{"formula": "Sn4PtSe10", "sg": "P-3m1", "case": "neutral Sn vacancy (site 2 of 2), 45-atom cell, from the pure elements", "xc": "r²SCAN+rVV10", "remark": "doubtful: the cell's symmetry or starting geometry may have kept it from a lower structure", "ΔEf [eV]": 5.45}
{"formula": "BiSbSeTe₂", "case": "neutral Vac_Sb defect (site 3 of 3) in a sheet, relative to the pure elements, supercell of 30 atoms", "xc": "HSE06", "remark": "doubtful: it includes the strain energy of another functional's geometry", "ΔEf [eV]": 1.75}
{"formula": "Hf7TiC6N2", "sg": "Cm", "case": "neutral C-on-N antisite (site 2 of 2), 32-atom cell, from the pure elements", "xc": "PBEsol", "ΔEf [eV]": 1.95}
{"formula": "hexagonal WNbTiN₃", "sg": "P6̄, No. 174", "case": "neutral W_Ti defect, relative to the pure elements, supercell of 36 atoms", "xc": "r2SCAN", "ΔEf [eV]": 3.17}
{"formula": "monoclinic Al₂Mg₃GeO₈", "sg": "Cm, No. 8", "case": "neutral Al_Mg defect (site 3 of 3), relative to the pure elements, supercell of 28 atoms", "xc": "MACE-MPA-0 (machine-learned potential)", "remark": "doubtful: it relaxed to a cell whose proportions differ from the given one's by over 8%", "ΔEf [eV]": 0.17}
{"formula": "monoclinic RuTaSi", "sg": "P2₁/m, No. 11", "case": "neutral Vac_Ta defect (next to 7 Ru and 5 Si), relative to the pure elements, supercell of 36 atoms", "xc": "PBEsol", "ΔEf [eV]": 3.28}
{"formula": "trigonal AlGa₃N₃P", "sg": "P3m1, No. 156", "case": "neutral Vac_Ga defect (site 4 of 6), relative to the pure elements, supercell of 48 atoms", "xc": "PET-OMat-S (machine-learned potential)", "ΔEf [eV]": 5.51}
{"formula": "AuAg5In2", "sg": "Pbam", "case": "neutral In vacancy, 32-atom cell, from the pure elements", "xc": "PET-MAD-S 1.6 (machine-learned potential)", "ΔEf [eV]": 1.05}
{"formula": "HfWRuC", "sg": "P-6m2", "case": "neutral Ru vacancy (next to 6 Hf and 6 Ru), 32-atom cell, from the pure elements", "xc": "HSE06", "remark": "doubtful: it includes the strain energy of another functional's geometry", "ΔEf [eV]": 2.48}
{"formula": "monoclinic Si₇C₃Ge₄", "sg": "Cm, No. 8", "case": "neutral Ge_Si defect (site 3 of 7), relative to the pure elements, supercell of 42 atoms", "xc": "PET-MAD-S 1.6 (machine-learned potential)", "ΔEf [eV]": 0.33}
{"formula": "Sc2IrCrO8", "sg": "Cmmm", "case": "neutral O vacancy (next to 1 Cr and 2 Sc), 24-atom cell, from the pure elements", "xc": "HSE06", "remark": "doubtful: it includes the strain energy of another functional's geometry", "ΔEf [eV]": 1.14}
{"formula": "hexagonal ordered Cu₃In₀.₅Ga₀.₅", "sg": "P6̄m2, No. 187", "case": "neutral Vac_Cu defect (site 2 of 2), relative to the pure elements, supercell of 24 atoms", "xc": "MACE-MPA-0 (machine-learned potential)", "ΔEf [eV]": 0.50}
{"formula": "Al4N3P", "sg": "Cmc21", "case": "neutral H interstitial, 48-atom cell, from the pure elements", "xc": "LDA", "remark": "doubtful: it includes the strain energy of another functional's geometry", "ΔEf [eV]": 1.25}
{"formula": "ScTi2Al4", "sg": "I4/mmm", "case": "neutral Ti-on-Sc antisite, 28-atom cell, from the pure elements", "xc": "LDA", "remark": "doubtful: it includes the strain energy of another functional's geometry", "ΔEf [eV]": 0.89}
{"formula": "TiPt6In", "sg": "P4/mmm", "case": "neutral N interstitial, 32-atom cell, from the pure elements", "xc": "r2SCAN", "ΔEf [eV]": 2.54}
{"formula": "W2S3Te", "sg": "P3m1", "case": "neutral S-on-Te antisite (site 2 of 2), 36-atom cell, from the pure elements", "xc": "rev-vdW-DF2", "ΔEf [eV]": -1.82}
{"formula": "triclinic CaSb₂S₄", "sg": "P1, No. 1", "case": "neutral Vac_S defect (site 5 of 8), relative to the pure elements, supercell of 28 atoms", "xc": "HSE06", "remark": "doubtful: it includes the strain energy of another functional's geometry", "ΔEf [eV]": 0.71}
{"formula": "tetragonal PdCs₂I₂Cl₄", "sg": "I4/mmm, No. 139", "case": "neutral I_Cl defect, relative to the pure elements, supercell of 36 atoms", "xc": "PBEsol", "ΔEf [eV]": 0.62}
{"formula": "tetragonal Zn₂Pd₈P", "sg": "P4/mmm, No. 123", "case": "neutral Vac_P defect, relative to the pure elements, supercell of 44 atoms", "xc": "r²SCAN+D3(BJ)-ATM", "ΔEf [eV]": 3.65}
{"formula": "monoclinic Al₂GaIn₄N₇", "sg": "Cm, No. 8", "case": "neutral Ga_In defect (site 3 of 4), relative to the pure elements, supercell of 28 atoms", "xc": "LDA", "remark": "doubtful: it includes the strain energy of another functional's geometry", "ΔEf [eV]": -1.01}
{"formula": "Hf2Nb2CN3", "sg": "P2/m", "case": "neutral B interstitial, 32-atom cell, from the pure elements", "xc": "HSE06", "remark": "doubtful: it includes the strain energy of another functional's geometry", "ΔEf [eV]": 2.78}
{"formula": "tetragonal IrFe₇", "sg": "I4/mmm, No. 139", "case": "neutral Vac_Fe defect (site 3 of 3), Ir-rich case, periodic cell with 32 atoms", "xc": "r2SCAN", "ΔEf [eV]": 2.12}
{"formula": "monoclinic HfSc₆MgN₈", "sg": "C2/m, No. 12", "case": "neutral Vac_N defect (next to 1 Mg and 5 Sc), relative to the pure elements, supercell of 48 atoms", "xc": "r²SCAN+SOC", "remark": "doubtful: it includes the strain energy of another functional's geometry", "ΔEf [eV]": 3.76}
{"formula": "monoclinic GaIn₅As₂Sb₄", "sg": "Pm, No. 6", "case": "neutral Sbᵢ defect, relative to the pure elements, supercell of 24 atoms", "xc": "LDA", "remark": "doubtful: it includes the strain energy of another functional's geometry", "ΔEf [eV]": 0.85}
{"formula": "PdPtGe", "sg": "P63mc", "case": "neutral Ge vacancy, 36-atom cell, from the pure elements", "xc": "PBEsol", "ΔEf [eV]": 2.67}
{"formula": "monoclinic AlGa₂Te₃", "sg": "C2/m, No. 12", "case": "neutral Xeᵢ defect, relative to the pure elements, supercell of 36 atoms", "xc": "optB86b-vdW", "remark": "doubtful: it includes the strain energy of another functional's geometry", "ΔEf [eV]": 3.17}
{"formula": "tetragonal BiCa₄Te₂I", "sg": "I4/mmm, No. 139", "case": "neutral Hᵢ defect, relative to the pure elements, supercell of 32 atoms", "xc": "SevenNet-0 (machine-learned potential)", "ΔEf [eV]": 0.17}
{"formula": "TaV3Te8", "sg": "P-6m2", "case": "neutral V-on-Te antisite (site 2 of 4), 36-atom cell, from the pure elements", "xc": "r²SCAN+D3(BJ)", "remark": "doubtful: it includes the strain energy of another functional's geometry", "ΔEf [eV]": 3.06}
{"formula": "orthorhombic In₃Sc₄N₇", "sg": "Imm2, No. 44", "case": "neutral Vac_N defect (site 1 of 7), relative to the pure elements, supercell of 28 atoms", "xc": "LDA", "remark": "doubtful: it includes the strain energy of another functional's geometry", "ΔEf [eV]": 2.85}
{"formula": "tetragonal GaPt₆Y", "sg": "P4/mmm, No. 123", "case": "neutral Vac_Pt defect (next to 8 Pt and 4 Y), relative to the pure elements, supercell of 32 atoms", "xc": "r²SCAN+SOC", "remark": "doubtful: it includes the strain energy of another functional's geometry", "ΔEf [eV]": 1.44}
{"formula": "Ti8CN3", "sg": "P-4m2", "case": "neutral Ti vacancy (site 1 of 4), 24-atom cell, from the pure elements", "xc": "PBEsol", "ΔEf [eV]": 4.20}
{"formula": "tetragonal In₃SbSe₂", "sg": "I4/mmm, No. 139", "case": "neutral In_Se defect, relative to the pure elements, supercell of 30 atoms", "xc": "PBEsol", "ΔEf [eV]": 1.33}